According to DFT-r2SCAN, H diffusing along the (10-11)[1-210] STGB of hcp Ru (remark: this method missed its lab check) has a hydrogen interstitial migration energy in the [1-210] direction of 0.38 eV and a hydrogen interstitial migration energy in the [10-1-2] direction of 0.68 eV.

According to DFT-r2SCAN, oxygen vacancy in low-density amorphous InGaZnO4 (5.24 g/cm³) (168-atom sample no. 7, Fermi level at the conduction band minimum, against ½O2) (remark: a learned potential made the glass; not checked against measurements; corrected for the glass's own relaxation; a lower path may be missing) has an E_f + Em (lowest formation energy, long-range migration barrier), q = +2 of 3.69 eV.

According to r²SCAN+rVV10 with HSE06 band edges, Cr at the Mo position (Cr(Mo)) in 2H-MoSe2 (remark: a lower state may be missing; unreliable, as a larger cell changes the relaxation energy greatly; this method missed its lab check on levels) has a dFC (hole capture, initial charge state -1) of 0.08 eV.

At the DFT-r2SCAN level, P_Ru at the Σ5(310)[001] STGB in RuAl (CsCl structure) (1.18 solute atoms per nm²) (remark: not checked against measurements) shows a segregation energy at the most favorable site relative to the corresponding bulk RuAl site, negative if segregating of -2.39 eV.

At the PBEsol on HSE06 geometries level, In on Si's site next to a vacancy of Si in diamond cubic Si in Fd-3m (charge 0, spin 1/2, about C2h symmetry) (remark: sensitive to the k-mesh) shows a spin population summed over all In atoms of 0.01 electrons and a spin population summed over all Si atoms of 0.99 electrons.

At the transition-state theory on r²SCAN+rVV10 level, the reaction AcOH → OAc* + H* (by O-H scission; AcOH = acetic acid) on bare Cu(111) (0.88 nm² cell, gas at 10 Pa) (remark: this method missed its lab check on sticking probabilities; assumes that the H is carried off) shows a log10 of the site-normalised net rate (s⁻¹) at 150 °C, parallel reactions not considered of 2.5, a log10 of the site-normalised net rate (s⁻¹) at 250 °C, parallel reactions not considered of 2.2, a log10 of the site-normalised net rate (s⁻¹) at 350 °C, parallel reactions not considered of 2.1 and a log10 of the site-normalised net rate (s⁻¹) at 450 °C, parallel reactions not considered of 2.0.

At the PBEsol ΔSCF on r²SCAN+rVV10 geometries level, a surface Mo atom (bonded to 10 Mo, and to Cl and Sn of the adsorbate; 0.1 Å above the adsorbate-free surface's top heavy atom; one of 3 alike) beside reacted SnCl4 (split into Sn (on Mo) and 4 × Cl (on Mo)) on pristine Mo(110) (coverage 0.89 per nm²) (remark: its lab check passed, but had no case like this; other products may be lower) shows a Mo 3d5/2 core-level binding energy (CLBE, Fermi-level reference, aligned to one measured peak) of 227.81 eV and a Mo 3d5/2 binding energy shift relative to the substrate peak of -0.08 eV.

At the CCSD(T)//ωB97X-D3(BJ) level, the vapor-phase conversion of GeCl2 and SiH3 into GeCl and SiH3Cl by an abstraction mechanism (remark: the same calculation in ωB97M-V missed its lab check on activation energies; its basis overbinds saddles with such heavy atoms, so the barrier is probably too low) shows a ΔH‡ (298 K, doublet path, vs. separated reactants) of -31.4 kJ mol⁻¹.